Compound	Space group	System	Method	Remark	Result	experiment
ordered In0.5Ga0.5Sb	P3m1	-	DFT-r2SCAN	-	ΔHf -0.20 eV/atom	-
Sc2InN3	P-3m1	-	PW91	-	ΔHf -1.41 eV/atom	-
FeTaS4	Cmmm	-	DFT (LDA)	doubtful: it includes the strain energy of another functional's geometry	ΔHf -0.78 eV/atom	-
GaAlO3	R3c	(0001) biaxial strain, ε = -1%	DFT-PBE	-	hole effective mass (harmonic mean over directions) 1.469 m_e; E_strained − E_unstrained 3.182 meV atom⁻¹	-
SnGeN2	P21/c	-	DFT-PBEsol	doubtful	average electron effective mass 0.55 m_e	-
PAsO4	Pnma	-	r2SCAN+rVV10	-	hole effective mass (harmonic mean over directions) 3.529 m_e	-
monoclinic cobalt monogermanide	-	-	DFT-PBE	-	density of states N(E) averaged over approximately EF ± 0.2 eV 0.547 states/eV per atom	-
rhombohedral bismuth iron oxide	-	at p = 7.5 GPa	DFT-r2SCAN	without LO-TO splitting	highest-frequency Γ mode without LO–TO splitting 666 cm^-1	BiFeO3 (rhombohedral R3c) at ambient pressure: highest zone-centre phonon = 525 cm⁻¹ (bulk sample, E mode, Raman spectroscopy)